Compound	Space group	Case	Functional	Remark	Result
LaMnFeSi₂	I4̄m2	(100) surface plane, 5.9 Å thick layer	GGA-PBEsol	-	work function 3.66 eV
Au₄Ag₅InSn₂	P3m1	-	GGA-PBEsol	-	density of states within about 0.4 eV of the Fermi level 0.296 states/eV per atom
Mg₂AuAl	Fmmm	-	r²SCAN	-	volume 17.7 Å³ per atom
TiPtAl₅	P4/mmm	-	r²SCAN	-	computed band gap 0.00 eV
hexagonal TaB₂	-	(112̄0) surface plane, 4.6 Å thick layer	BLYP	-	density of states within about 0.2 eV of the Fermi level 0.370 states/eV per atom
TiZrTaSe₆	R3	sheet, 2-layer	rVV10	-	density of states within about 0.2 eV of the Fermi level 0.478 states/eV per atom
MoAs	P6̄m2	-	LDA	-	computed band gap 0.00 eV
InAl₅PAs₅	P3m1	-	r²SCAN	-	lattice constant a 4.028 Å; lattice constant c 19.93 Å
RhPdBi₄	P4/mmm	(101) surface plane, 15.4 Å thick layer	HSE	doubtful: it includes the strain energy of another functional's geometry	surface energy 0.60 J/m²
KAgReBr₃Cl₃	P1	-	TM	-	net moment 0.33 μB per atom
Rb₂Ag₂CdHgSe₄	C222	-	r2SCAN+rVV10	-	volume 27.0 Å³ per atom
Ca₂RuRhO₆	C2/m	-	GGA-PBEsol	-	lattice constant a 9.665 Å; lattice constant b 3.120 Å; lattice constant c 7.227 Å; density 5.794 g/cm³; mean distance to the nearest neighbour 2.043 Å; β of the conventional cell 90.22 °
Ga₄AlPSb₄	R3m	(112̄0) surface plane, 4.2 Å thick layer	LDA	doubtful: it includes the strain energy of another functional's geometry	surface energy 0.53 J/m²
V₅IrGa₂	I4/mmm	-	optB88-vdW	-	computed band gap 0.00 eV
Hf₅NbIn₂	C2/m	indium-site magnesium (Mg_In), 1 out of 8	r²SCAN	-	lattice constant a 6.165 Å; lattice constant b 6.164 Å; lattice constant c 9.606 Å; mean distance from the doped site to its 12 nearest neighbours 3.151 Å; change in volume per atom -0.015 %
Ga5N4As	R3m	-	LDA	-	density of states within about 0.4 eV of the Fermi level 0.109 states/eV per atom
MgMn2O8	P-3m1	sheet, 3 layers	rVV10	-	computed smallest direct gap 1.586 eV
Mg₄TeS₃	Cm	-	r²SCAN	-	energy of formation -1.46 eV per atom
CdZnO₂	Cmmm	-	DD-r2SCANH	-	computed widest gap near the Fermi level 1.918 eV; computed gap between filled and empty levels 1.918 eV
MnRh₂Al	Fm3̄m	(110) surface plane, 6.3 Å thick layer	r²SCAN	-	density of states within about 0.2 eV of the Fermi level 0.587 states/eV per atom; largest spin moment on one atom 4.203 μB
RhAsP	P2₁	(100) surface plane, 16.2 Å thick layer	HSE12	doubtful: it includes the strain energy of another functional's geometry	surface energy 1.26 J/m²
SrPbCrReO₆	F4̄3m	-	MACE-MPA-0 (machine-learned potential)	-	volume 12.7 Å³ per atom
L12-ordered Fe₃Pt	-	iron-site chromium (Cr_Fe), 1 out of 24	PBEsol+DMFT	-	largest lasting moment of a d shell in the paramagnet 2.145 μB; largest instantaneous moment of a d shell 2.568 μB
VW8Mo4	R-3m	-	PET-OMat-S (machine-learned potential)	-	shear modulus (Hill average) 125.3 GPa; Young's modulus (Hill average) 326.3 GPa; elastic constant C11 436.8 GPa; elastic constant C12 188.4 GPa; elastic constant C13 197.8 GPa; elastic constant C33 428.3 GPa